| crystal | system | theory | remark | log10 of the uptake rate on TiN(100) over that on SiO2 (250 °C) |
|---|---|---|---|---|
| bare TiN(100) versus amorphous SiO2 with 4.1 OH per nm² | initial uptake of MoCl5 after the inhibitor 3-hexyne (100 Pa; a full layer wherever it stays), precursor at 10 Pa | transition-state theory on optB88-vdW//r2SCAN+rVV10 (no better than guessing on published processes) | r2SCAN+rVV10 missed its lab check on sticking probabilities; first steps on ideal surfaces, not a film's selectivity; one patch of a glass that a learned potential made; the slab has a lower form; this approach missed its lab check on selectivity; uptake on SiO2 may be too low; uptake on TiN(100) is rough | 0.0 |